Computed values

Formula & Space group & System & Method & Remark & Result \\
\hline
4H-carborundum & P6$_3$mc, hexagonal & S$_{\mathrm{C}}$–N$_{\mathrm{i}}$, C(h) site, total magnetization 0 μ_B (q = +1) and 1 μ_B (q = 0), metastable structure at q = 0 & DD-r²SCAN & one charge is never the lowest (negative U); such values missed their lab check & energy released on relaxing charge state +1 from the equilibrium geometry of charge state 0 to its own 0.73 eV; HR factor, q = +1, starting at the q = 0 geometry 12; effective phonon energy ħΩ in charge state +1, along the +1/0 configuration coordinate 56 meV; effective phonon energy ħΩ in charge state 0, along the +1/0 configuration coordinate 48 meV; emission FWHM at 0 K for hole capture in charge state 0 0.52 eV \\
diamond cubic elemental silicon & Fd$\bar{3}$m, cubic & Zn$_{\mathrm{Si}}$–Si$_{\mathrm{i}}$, spin state with total moment 1 μB for defect charge +1 and 0 μB for defect charge 0 & DFT-HSE06 & it has rearranged away from the named sites; such values missed their lab check & energy released on relaxing charge state +1 from the equilibrium geometry of charge state 0 to its own 0.01 eV; HR factor, q = +1, starting at the q = 0 geometry 0.29; effective phonon energy ħΩ in charge state +1, along the +1/0 configuration coordinate 34 meV; energy released on relaxing charge state 0 from the equilibrium geometry of charge state +1 to its own 0.01 eV; HR factor, q = 0, starting at the q = +1 geometry 0.29; effective phonon energy ħΩ in charge state 0, along the +1/0 configuration coordinate 34 meV \\